{"compound": "tetragonal LiPd2Tl", "space_group": "I4/mmm, No. 139", "method": "DFT-PBEsol", "density of states within about 0.2 eV of the Fermi level [states/eV per atom]": 0.255, "mean Fermi velocity [10⁵ m/s]": 9.635}
{"compound": "tetragonal CaCrF4", "space_group": "I4/mcm, No. 140", "system": "collinear AFM, moments changing sign from one (101) plane to the next", "method": "DFT-PBEsol", "density [g/cm³]": 3.623, "mean distance to the nearest neighbour [Å]": 2.020}